Computed values

| Formula | Symmetry | Case | Method | Remark | Result |
|---|---|---|---|---|---|
| Mo | Im-3m | H migration by the interstitial mechanism, no tunneling, under 1 bar of H2, as if the solution stayed dilute and no compound formed | RPBE + harmonic transition-state theory on rescaled r2SCAN geometries and vibrations | the same calculation in r2SCAN missed its lab check on activation energies | log10 permeability in atoms/(m·s) at 100 °C 6.7; log10 permeability in atoms/(m·s) at 400 °C 12.2; log10 permeability in atoms/(m·s) at 800 °C 14.8 |
| N1 Ti1 | Fm-3m, #225 | manganese incorporated on the nitrogen sublattice, rich limits set by the pure elements or spontaneous vacancies, ignoring other compounds | RPBE on r2SCAN geometries | not checked against measurements | heat of solution of bulk manganese at the Ti-rich limit 4.73 eV; heat of solution of bulk manganese at the N-rich limit 6.50 eV |
| solid Nb(C5H15N2Si)2(NHtBu)(NtBu) (C5H15N2Si has SMILES CN(C)[N-][Si](C)(C)C) | - | molecular crystal, space group P21/c, 4 formula units per primitive cell, an ordered model of a disordered crystal | rev-vdW-DF2 | this method missed its lab check on differences between like compounds; this functional's sublimation energies depend on the pseudopotentials | static sublimation energy without vibrational contributions 131.5 kJ/mol; ΔH_sub(298 K) estimated as ΔE_static − 2RT 126.6 kJ/mol; energy cost of breaking up the lattice into free molecules without geometry relaxation 139.5 kJ/mol; negative of the monomer deformation energy in the crystal (−E_def) -8.0 kJ/mol |
| AlHF2(ads) → AlHF(ads) + F(ads) on the Ir(111) surface | - | - | harmonic transition-state theory on r2SCAN+rVV10//rev-vdW-DF2 | the same calculation in rev-vdW-DF2 missed its lab check on barriers; a bond is so stretched that an adsorbate may be little more than its pieces; the barrier may be too low, as DFT didn't follow the whole path; the barrier may be far too high, as the path may not begin at the reactant's lowest pose | log10(k_f/s⁻¹) at 200 °C -15.8; log10(k_f/s⁻¹) at 300 °C -10.8; log10(k_f/s⁻¹) at 400 °C -7.4; log10 of the reverse rate constant in s⁻¹ at 300 °C, per site at unit coverages -0.8 |
| underdense amorphous InGaZnO4 of density 4.75 g/cm³ | - | O atom (bonded to 1 In, 1 Ga and 1 Zn; to 2 In, 1 Ga and 1 Zn without the defect; 3.52 Å from the defect) at interstitial H (charge -1; as a hydroxyl; nearest metals Ga at 2.3 Å, In at 2.6 Å, Zn at 3.0 Å, Ga at 3.1 Å and In at 3.1 Å) | LAK on r2SCAN geometries | such values missed their lab check; a learned potential made the glass; metals trap two of the electrons, and in HSE06 such forms are almost never as stable as charge +1 | C_Q(¹⁷O) 4.57 MHz |
| bare Mo(110) versus amorphous Si3N4 with 4.3 NH2 and 4.3 NH per nm² | - | initial uptake of MoO2Br2 after the inhibitor acetylacetone (enol) (100 Pa; a layer with a one-molecule gap in each cell wherever it stays), precursor at 10 Pa | transition-state theory on optB88-vdW//r2SCAN+rVV10 (no better than guessing on published processes) | r2SCAN+rVV10 missed its lab check on sticking probabilities; first steps on ideal surfaces, not a film's selectivity; one patch of a glass that a learned potential made; the slab has a lower form; this approach missed its lab check on selectivity; uptake on Mo(110) may be too high | orders of magnitude by which uptake on Mo(110) is faster than on Si3N4 at 250 °C 6.3; orders of magnitude by which uptake on Mo(110) is faster than on Si3N4 at 400 °C 5.6; orders of magnitude by which uptake on Mo(110) is faster than on Si3N4 at 550 °C 5.2 |
| methylated a-SiO2 (SiOCH model) with 2.8 Si-CH3 and 1.4 OH per nm² | - | reaction Ru(chd)(CO)3 → Ru(chd)(CO)2* + CO (Ru(chd)(CO)3 = tricarbonyl(1,3-cyclohexadiene)ruthenium) at a full inhibitor layer of (dimethylamino)trimethylsilane (bound by SiMe3(NMe2) + H* → SiC3H9* + C2H7N; 0.7 per nm²), 1.45 nm² cell, gas at 10 Pa | transition-state theory on r2SCAN+rVV10 | not checked against measurements; a product has no bond to the surface, and might desorb; one patch of a glass that a learned potential made; the slab may have a lower form; with estimated vibrations | lg(k_rev/s⁻¹), T = 250 °C 12.5; E_A (Arrhenius) for volatile product desorption at 250 °C 0.21 eV; log10 of the product desorption prefactor in s⁻¹ (250 °C) 14.7; decadic logarithm of the rate constant for release of the gaseous product from the surface in s⁻¹ at 250 °C 12.6 |
| amorphous mixed oxide of indium, gallium and zinc in the atomic proportions 1:3:6 | - | O atom (bonded to 2 In and 1 Zn; 3.27 Å from the defect) at an O vacancy holding two H (charge 0; as two H on metals; the missing O was bonded to 1 In, 1 Ga and 1 Zn; nearest metals Ga at 2.2 Å, Zn at 2.2 Å, In at 2.3 Å, Zn at 3.3 Å and Zn at 3.5 Å) | LAK on r2SCAN geometries | such values missed their lab check; a learned potential made the glass | C_Q(¹⁷O) 3.98 MHz |
| GaN in the flat-layer P6_3/mmc-type hexagonal structure (planarity imposed), 4.17% of cation sites occupied by La | - | stress-free, one quasi-random Ga46La2N48 cell | GGA-PBEsol | not checked against measurements | energy relative to the wurtzite phase 442.1 meV per formula unit |
| reaction Ru(C2H5)Cp(CO)2* + H* → Ru(C2H5)(CO)2* + CpH* on Ru(0001) | - | - | rev-vdW-DF2 | this method puts whole depositions too far uphill | reaction energy with each species adsorbed separately -0.58 eV |
| iPr-dad adsorbed on Co/Si-terminated CoSi2(110) | - | iPr-dad: 1,4-diisopropyl-1,4-diazabutadiene | rev-vdW-DF2 | - | ΔZPE_ads 0.06 eV; net atoms-in-molecules (AIM) charge of the adsorbate -1.40 e; adsorption-induced work function change at a coverage of one adsorbate per 1.62 nm² -0.94 eV; highest harmonic vibrational frequency of the adsorbate 3047 cm⁻¹ |
| bare monoclinic HfO2(-111) | - | ordered monolayer of the phosphonic acid C4H11O3P (R-PO(OH)2 → RPO3H* + H*, R = butyl, H* on a surface anion), 2.29 molecules per nm², 1 per cell | rev-vdW-DF2 | protons moved, so the layer isn't quite the equation's product | number of gauche defects in the tails 0 per cell; ⟨N_bonds⟩ (molecule–surface) 3 per molecule; average O(molecule)–Hf(surface) bond distance 2.14 Å |